Simulation summary

crystal & space group & system & functional & remark & l = 1 component of the spin population in the atom's PAW sphere [electrons] \\
\hline
monoclinic HfO2 & P21/c & Si on Hf's site next to interstitial O, charge +1, spin 1/2, about C1 symmetry, nucleus: O with 3 Hf at 2.04 to 2.10 Å, 2.51 Å from the atom with the most spin & HSE06 & - & 0.018 \\
quartz (SiO$_{2}$) & P3$_{2}$21 & Ga$_\text{Si}$–C$_\text{O}$ complex, charge 0, spin 1/2, about C1 symmetry, nucleus: O with 2 Si at 1.60 to 1.61 Å, 2.86 Å from the atom with the most spin & HSE06 & - & 0.009 \\
sapphire (Al$_{2}$O$_{3}$) & - & C$_\text{Al}$ center, charge +2, spin 1/2, about C1 symmetry, nucleus: O with 3 Al at 1.77 to 1.86 Å, 2.73 Å from the atom with the most spin & HSE06 & - & 0.018 \\
beta-Si$_{3}$N$_{4}$ & - & Ge$_\text{N}$ center, charge -2, spin 1/2, on the N site with 3 Si at a mean 1.74 Å, about Cs symmetry, nucleus: N with 3 Si at 1.74 to 1.75 Å, 2.67 Å from the atom with the most spin & HSE06 & this charge is never the stable one & 0.009 \\